Computed values

Q: What does GGA-PBEsol give for the (100) surface plane of tetragonal MnBaP [P4/nmm] (slab thickness = 7.5 Å)?
A: The net magnetization is 0.54 Bohr magnetons per atom.

Q: What does GGA-PBEsol give for a film, in (112̄0) orientation, of Cu₂AgRu (roughly 8 Å in thickness, outermost Ag sites occupied by Mg)?
A: The net magnetization is 0.05 Bohr magnetons per atom.

Q: What does r²SCAN give for orthorhombic NiPt₃Co₄ [Immm]?
A: The net magnetization is 1.21 Bohr magnetons per atom.

Task: estimate the vdW-DF2 result for orthorhombic Al₅Co₆Nb [Cmmm].
Answer: net magnetization 0.19 Bohr magnetons per atom